Simulation summary

Pd4Au [I4/m], (100) surface | DFT (r2SCAN) | surface energy σ 1.69 J/m^2